Calculated properties

When the reaction N-H* + B(OEt)3 → N-B(OEt)2* + EtOH (first ligand exchange) on NH2/NH-terminated β-Si3N4(0001) (6.0 and 6.0 nm⁻², respectively) (1.50 nm² cell) is calculated with r2SCAN+rVV10, the zero-point vibrational energy (ZPVE) correction to the barrier from the adsorbed state is -0.11 eV, the zero-point vibrational energy (ZPVE) correction to the transition state energy with respect to the isolated reactants is -0.12 eV, the ZPE correction to the pre-reaction adsorption energy is -0.01 eV and the zero-point vibrational energy (ZPVE) correction to the energy of reaction, from separated reactants to separated products is -0.02 eV.

We ran r2SCAN+rVV10 on the reaction GeH3C4H9(g) → GeH2C4H9* + H* (dissociative adsorption) at neighbouring atoms of two dimers in one row (bare Ge and bare Ge) on clean (001) surface of germanium with 2×1 periodicity (2.56 nm² cell) and found that its ZPE contribution to the surface reaction barrier Ea, referenced to the adsorbed reactant is -0.05 eV, its difference in zero-point energy between the transition state and the separated reactants is -0.07 eV and its ZPE correction to the adsorption energy of the unreacted adsorbed state is -0.02 eV.

We ran r2SCAN+rVV10 on the etch step *Ga + *OH + HCl(g) → *Ga-Cl + H2O(g) (HCl turning OH into H2O; once the site has reacted with 1 HCl) on β-Ga2O3(010) (clean surface) (1.37 nm² cell) (remark: the surface is metastable, as it has a lower form) and found that its zero-point contribution to the activation barrier measured from the adsorbed reactant is -0.02 eV, its zero-point correction to the barrier measured from the separated reactants is 0.02 eV, its zero-point energy correction to the adsorption energy prior to reaction is 0.03 eV and its change in zero-point energy from isolated reactants to isolated products is 0.04 eV.

When the reaction SiH2Cl* + H* → SiH2* + HCl(g) (elimination from an adsorbed fragment; the group's Cl leaves with the other site's H, and its Si atom bonds to that site) at the two atoms of one dimer (Si-SiH2Cl and Si-H) on 3C-SiC(001) (2×1), H-covered apart from the site (1.52 nm² cell) is calculated with r2SCAN+rVV10 (remark: other bonds change too), the ZPE contribution to the activation energy is -0.16 eV and the difference in zero-point energy between the separated products and the reactant state (products minus reactant) is -0.12 eV.

When the etch step (*O)3SiH + H2O(g) → (*O)2SiH(OH) + *OH (H2O breaking the Si-O back bond) on (101) α-cristobalite SiO2 bearing 4.9 Si-H bonds per nm² (1.63 nm² cell) is calculated with r2SCAN+rVV10, the zero-point contribution to the activation barrier measured from the adsorbed reactant is -0.07 eV, the zero-point correction to the barrier measured from the separated reactants is -0.01 eV, the zero-point energy correction to the adsorption energy prior to reaction is 0.07 eV and the ΔZPE_rxn (separated reactants → product) is 0.08 eV.

We ran r2SCAN+rVV10 on the etch step *GaF + HF(g) → *GaF-F + H (on 1 As) (HF splitting its H-F bond; once the site has reacted with 1 HF) on clean GaAs(110) surface (1.35 nm² cell) (remark: the saddle covers only a later part of the step) and found that its zero-point contribution to the activation barrier measured from the adsorbed reactant is -0.11 eV and its zero-point correction to the barrier measured from the separated reactants is -0.09 eV.

When the etch step OH(g) → OH (on its neighbour Si and a further Si), with the surface's Si-Si parted (the first reaction of OH• near the Si-Si back bond of (*Si)2Si(OH)2; once the site has reacted with 1 H2O) on (111) surface of silicon with one H atop every top-layer Si atom (1.15 nm² cell) is calculated with r2SCAN+rVV10 (remark: its electronic state is in doubt), the zero-point correction to the activation barrier (from an intermediate) is 0.00 eV, the ΔZPE‡ (separated reactants → TS) is 0.14 eV and the ΔE_ZPE for the reaction, from isolated reactants to product is 0.17 eV.